At the r²SCAN+SOC level, Hf4Ru5In (P4/mmm) shows an energy of formation of -0.75 eV/atom.

According to DFT-r2SCAN, InPbGaF6 (P312) has an onset of strong absorption (10 per μm) of 3.720 eV, a reflectance at 589 nm of 7.969 %, a refractive index at 589 nm of 1.787, an extinction coefficient at 589 nm of 0.000 and an extinction coefficient at 193 nm of 0.556.